Simulation summary

MGGAC gives the indium gallium phosphide InGaP2 (Pmc21, No. 26) a theoretical band gap of 2.07 eV. Measurements on InGaP2 (phase not stated) find a band gap of 1.8 eV. PBEsol gives Rh substituting for Si in B20 CoSi (P213) (1 in 16) a substitution energy of 2.62 eV. HSE06 gives neutral Mg_i in Ba-Mg-Zn compound BaMg11Zn (C2/m, No. 12) (calculated in a cell of 52 atoms) a density of states within about 0.4 eV of the Fermi level of 0.367 states/eV per atom. r²SCAN predicts that neutral O_i in Ru-Rh-Pt compound Ru5Rh4Pt (Pm, No. 6) (relative to the pure elements, supercell of 40 atoms) has a defect formation energy of 1.60 eV. PBEsol gives Sn substituting for Mn (5-fold site) in Mn4N3 (I4/mmm) (1 in 20) a substitution energy of 2.99 eV. r²SCAN predicts that a (10-10) slab of Pd-Bi compound Pd2Bi (P-62m, No. 189) (film 20.0 angstroms in thickness) has a work function of 4.39 eV. vdW-DF-cx gives CSi7(100) surface (C2/m, No. 12) (film 7.5 angstroms in thickness) a work function of 4.77 eV. HSE06 predicts that the (10-10) surface of Ca3Pd2Ga3Ge (P-62m) (6.3 Å film) has a work function of 2.69 eV. HSE06 predicts that a (110) slab of Ta-Nb compound Ta3Nb5 (P4/mmm, No. 123) (film 6.9 angstroms in thickness) has a work function of 4.76 eV. PBEsol predicts that a (100) slab of tantalum titanium carbide Ta3TiC4 (I4/mmm, No. 139) (film 11.0 angstroms in thickness) has a surface energy of 1.90 J/m2. vdW-DF3-opt1 gives ScMoB2 (Amm2) a density of states within about 0.4 eV of the Fermi level of 0.397 states/eV per atom. r²SCAN+rVV10 predicts that the V-Mo compound VMo2 (C2/m, No. 12) has a volume of 14.7 Å³/atom. PBEsol predicts that Ag_Cu in calcium copper nitride Ca2CuN2 (I4/mmm, No. 139) (1 of 9 replaced) has a density of states within about 0.4 eV of the Fermi level of 0.587 states/eV per atom. HSE06 gives AgCuGa2Te3Se (P1) a theoretical band gap of 1.21 eV. PBEsol predicts that neutral V_Ni (site 2 of 3) in Co-Ni compound CoNi7 (P-6m2, No. 187) (Ni-rich environment, 24 atoms per supercell) has a defect formation energy of 1.63 eV. HSE06 gives neutral Ba_i in FeCaSrBaO6 (F-43m, No. 216) (calculated in a cell of 30 atoms) a net spin moment of the cell of 10 μB and a largest spin moment on one atom of 2.672 μB. optB88-vdW gives the Hf-Mo-Pd compound Hf4MoPd (P4/mmm, No. 123) a theoretical band gap of 0.00 eV. r²SCAN gives a (110) slab of Ru-Pt-Ni-Al compound Ru2PtNiAl4 (P4/mmm, No. 123) (film 10.6 angstroms in thickness) (remark: doubtful) a density of states within about 0.2 eV of the Fermi level of 0.424 states/eV per atom. PBEsol predicts that a (010) slab of magnesium vanadium oxide MgVO3 (Cmcm, No. 63) (film 20.3 angstroms in thickness) has a net moment of 0.20 μB/atom. PET-OMAD-S (machine-learned potential) predicts that the Ca-Zr-Ir compound CaZrIr2 (P4/mmm, No. 123) has a shear modulus (Hill average) of 54.80 GPa, a Young's modulus (Hill average) of 143.6 GPa, an elastic constant C11 of 198.1 GPa, an elastic constant C12 of 94.23 GPa, an elastic constant C13 of 95.45 GPa and an elastic constant C33 of 170.2 GPa. EAM (force field) gives the Pd-Ag compound Pd5Ag (Cmmm, No. 65) a volume of 15.0 Å³/atom. PBEsol predicts that the beryllium mercury sulfide BeHg2S3 (Cmc21, No. 36) has an elastic Debye temperature of 236.9 K and a hole mass (harmonic mean over directions) of 0.295 m_e. HSE12s predicts that an isolated sheet of SnGeSSe3 (P21/m, No. 11) (2 ML) has an electron affinity of 5.46 eV. M11 predicts that AgHg2AlTe4 (I-42m) has a theoretical band gap of 4.75 eV.